AlN (wurtzite), Sc content 33.3% of cation sites, (0001) film at -2% biaxial strain, one quasi-random Al32Sc16N48 cell
functional: r2SCAN+rVV10
remark: this method missed its lab check
basal-plane high-frequency permittivity ε∞,11, 3 ∥ c: 4.95
high-frequency dielectric constant parallel to the c axis: 5.16

non-crystalline ZrO2 layer over a non-crystalline Al2O3 underlayer, Zr atom (bonded to 7 O at 2.06 to 2.45 Å; 2.1 Å from the defect's centre; 0.5 Å into the amorphous ZrO2 from the interface) at an O vacancy (charge +2; 0.6 Å into the amorphous ZrO2 from the interface) in a stack
functional: DFT-HSE06
remark: one small model of the interface; includes a wider rearrangement of the stack
ground-state IAO charge of Zr: 1.67 e

the gas-phase dissociative electron attachment e⁻ + Al(MeCp)Me → Al(MeCp) + CH3⁻
functional: CCSD(T)//ωB97X-D3(BJ)
remark: not checked against measurements
thermochemical threshold at 0 K: 0.95 eV

O vacancy with extra NH, near the a-Al2O3/a-In3GaZn2O8 interface, 0.4 Å into the amorphous In3GaZn2O8 from interface 1
functional: DFT-r2SCAN
remark: one site in one model; shallow levels aren't counted; includes a wider rearrangement of the stack
lowest-formation-energy charge state with the Fermi level at the valence band edge of amorphous In3GaZn2O8: 3 e
q at EF = E_CBM of amorphous In3GaZn2O8: 0.00 e

alpha-Al2O3, Pd dopant on an Al site, net spin 1 μB at charge -2 and 0 μB at charge -3
functional: DFT-HSE06
remark: such values missed their lab check
E(q = -2, Req of q = -3) − E(q = -2, Req of q = -2): 1.57 eV
Huang–Rhys factor for lattice relaxation after the charge-state change -3 → -2, evaluated in charge state -2: 65
effective phonon frequency ħΩ for charge state -2 in the -2/-3 configuration coordinate diagram: 19 meV
E(q = -3, Req of q = -2) − E(q = -3, Req of q = -3): 1.79 eV
Huang–Rhys factor for lattice relaxation after the charge-state change -2 → -3, evaluated in charge state -3: 81
effective phonon frequency ħΩ for charge state -3 in the -2/-3 configuration coordinate diagram: 18 meV

the reaction BH3* → BH2* + H* on Ru(10-15)
functional: r2SCAN+rVV10//rev-vdW-DF2
remark: not checked against measurements
ΔE_rxn (species adsorbed separately): -0.49 eV

wurtzite Al0.67Sc0.33N(0001) film sandwiched between two Pt(111) electrodes under short-circuit boundary conditions, 8 cation planes thick, ordered alloy with zigzag chains of the rarer cation, fcc Pt strained to fit the film, single domain, with 1 N added for each outermost cation at its top interface, polarized toward the top interface
functional: LDA on r2SCAN+rVV10 geometries
remark: not checked against measurements
E⊥ in the film (normal to the film plane, negative if opposing P): -0.1 MV/cm

second transition state in the aqueous cleavage of the Si-O bond of Si(OH)3-OH by H2O2 (keeping its O-O bond), 3 further explicit waters, etchant at 1 mol/L, associative path; at this point: H transfer
functional: ωB97M-V/SMD//B3LYP-D4
WBI of the Si–O bond to the leaving group: 0.70
charge of the central Si in Knizia's intrinsic atomic orbital scheme: 1.88 e
q_IAO(leaving O): -0.92 e

gas-phase dissociative ionization e⁻ + SeH(vinyl) → Se(vinyl)⁺ (rearranged) + H + 2 e⁻
functional: B2GP-PLYP-D3(BJ)//ωB97X-D3(BJ)
remark: not checked against measurements; a ground state's spin is unsure
thermochemical threshold at 0 K: 11.46 eV

an isolated pair of neutral Li and Sc atoms, lowest electronic state found
functional: scalar-relativistic r2SCAN
excitation energy from the lowest to the next electron configuration found at 1.8 Å: 0.70 eV
excitation energy from the lowest to the next electron configuration found at 2 Å: 0.61 eV
excitation energy from the lowest to the next electron configuration found at 2.2 Å: 0.41 eV
excitation energy from the lowest to the next electron configuration found at 2.4 Å: 0.24 eV

an isolated pair of neutral Y and Ba atoms, lowest electronic state found, relative to the separate atoms
functional: scalar-relativistic ωB97M-V
remark: not checked against measurements
E_int at R = 1.4 Å: 64.83 eV
E_int at R = 1.5 Å: 45.37 eV
E_int at R = 1.6 Å: 31.86 eV
E_int at R = 1.8 Å: 15.58 eV
E_int at R = 2 Å: 7.533 eV
E_int at R = 2.2 Å: 3.448 eV

alpha-quartz O2Si, Ag dopant on a Si site, charge -2, spin 1/2, about C2 symmetry, nucleus: O with 2 Si at 1.62 to 1.65 Å, 4.43 Å from the atom with the most spin, mean of 2 alike
functional: DD-PBE0 on HSE06 geometries
¹⁷O Fermi contact term: -1.92 MHz
A_dip(¹⁷O) (A∥ = A_iso + 2A_dip): -1.42 MHz
electric quadrupole interaction constant eQV_zz/h of O-17: -4.89 MHz
net spin within the atom's Voronoi cell: 0.007 electrons

amorphous oxide with a metal composition of In:Ga:Zn = 3:1:2, In atom (bonded to 5 O at 2.04 to 2.23 Å), defect-free, quenched sample 3
functional: HSE06 on r2SCAN geometries
remark: such values missed their lab check, which had only other elements; a learned potential made the glass
¹¹⁵In NMR quadrupolar coupling parameter C_Q: 394 MHz

an interstitial N2 molecule in amorphous Ga-Zn oxide (Ga:Zn = 1:5), charge 0, as an N2 molecule, with N bonded to no metal, and N bonded to Zn at 2.39 Å
functional: DFT-r2SCAN
remark: a learned potential made the glass
nitrogen–nitrogen bond length: 1.096 Å
harmonic frequency of the defect's highest localized mode with the host clamped: 2360 cm⁻¹
average Bader effective charge of the N in question: -0.04 e

the reaction Cu(CH3NC(CH3)NCH2)* → Cu* + CH3NC(CH3)NCH2* on Al-terminated θ-CuAl2(001)
functional: harmonic transition-state theory on RPBE//rev-vdW-DF2
remark: the surface itself rearranges; no saddle, as the path falls straight to the products
common logarithm of the rate constant of the back reaction in s⁻¹ per site, at 300 °C and unit coverages: 8.1

a Si dangling bond (backed by two Si and one O) near the interface of HfO2 on Si(001), 0.6 Å into the Si from interface 2, the lower (001) face of Si against HfO2, total charge 0, reaction: Si-H + H′2 → Si-H′ + HH′
functional: HISS
remark: one path at one site in one model; the reactants have a lower arrangement; the products have a lower arrangement; the same calculation in HSE06 missed its lab check
energy difference between final and initial states, E_f − Ei: 0.25 eV

bond-breaking step that turns adsorbed SiH3Cl into adsorbed SiH3 plus chlorine adatom on Co/Si-terminated CoSi2(110)
functional: harmonic transition-state theory on optB88-vdW//rev-vdW-DF2
remark: the same calculation in rev-vdW-DF2 missed its lab check on barriers; it probably has a faster way to split
log10 of the rate constant of the forward reaction in s⁻¹ at 200 °C: 7.0
log10 of the rate constant of the forward reaction in s⁻¹ at 300 °C: 8.0
log10 of the rate constant of the forward reaction in s⁻¹ at 400 °C: 8.7
common logarithm of the rate constant of the back reaction in s⁻¹ per site, at 300 °C and unit coverages: 2.1
common logarithm of the reaction probability per molecule striking the surface from the gas at 300 °C: -3.5

H at the Σ5 (310)[001] symmetric tilt grain boundary in fcc Ir, one solute atom per 0.94 nm²
functional: DFT-PBEsol
remark: the same calculation in r2SCAN missed its lab check
min E_seg vs. interstitial solute in bulk Ir (E_seg < 0: segregation favored): -0.76 eV

an isolated pair of neutral Br and La atoms, lowest electronic state found, relative to the separate atoms
functional: scalar-relativistic ωB97M-V
remark: not checked against measurements
E_int at R = 2.2 Å: -2.670 eV
E_int at R = 2.4 Å: -4.174 eV

amorphous In-Ga-Zn oxide (In:Ga:Zn = 2:1:2), O atom (neighbours Ga at 1.96 Å (which has 5 O), Zn at 2.10 Å (5 O), In at 2.13 Å (5 O), Ga at 2.20 Å (4 O); 1.94 Å from the defect) at an O vacancy (charge +1; the missing O was bonded to 1 In and 2 Ga; nearest metals Ga at 1.7 Å, Ga at 1.9 Å, In at 2.6 Å, Ga at 3.1 Å and Zn at 3.4 Å)
functional: LAK on r2SCAN geometries
remark: not checked against measurements; a learned potential made the glass; this form is never the stable one in HSE06
¹⁷O isotropic hyperfine coupling constant: -42.2 MHz
oxygen-17 principal hyperfine parameter A of smallest magnitude: -32.0 MHz
intermediate-magnitude ¹⁷O A-tensor principal component: -32.3 MHz
oxygen-17 principal hyperfine parameter A of largest magnitude: -62.4 MHz

Al0.83Sc0.17N (wurtzite), La content 8.33% of cation sites, stress-free, one quasi-random Al36Sc8La4N48 cell, uniform polarization reversal through the layered hexagonal structure
functional: r2SCAN+rVV10
remark: this method missed its lab check; real films switch at far lower fields
Ec (intrinsic, max. path slope, forward): 24.8 MV/cm
intrinsic coercive field for backward switching, from the steepest slope of the energy path: 26.5 MV/cm

beta-N4Si3, C-C pair (C_Si–C_N), charge +2, spin 1/2, on the N site with 3 Si at a mean 1.73 Å, about Cs symmetry, nucleus: C with 1 N at 1.44 Å, 1 C at 1.47 Å and 1 Si at 1.95 Å, part of the defect and with the most spin
functional: r2SCAN on HSE06 geometries
remark: in a test radical the isotropic part was over 25% off the all-electron value
carbon-13 contact hyperfine coupling: 179 MHz
anisotropic ¹³C HFC A_aniso (A∥ = A_iso + 2A_aniso): 81.6 MHz

tetragonal (P42/nmc) ZrO2 with Gd on 6.25% of the cation sites, Si on 3.12% of the cation sites and compensating vacancies on 1.56% of the O sites, stress-free, one quasi-random Zr29Gd2SiO63 cell
functional: DFT-HSE06
remark: not checked against measurements
⟨ε∞⟩: 4.63

4H-CSi (P63mc), O-Be pair (O_i–Be_Si), 4H polytype, charge -2, Cs symmetry, local vibrational mode: the 2nd highest of 5, mostly of atoms other than the defect's O and Be
functional: PBEsol at r2SCAN's lattice
harmonic wavenumber ν̃: 996 cm⁻¹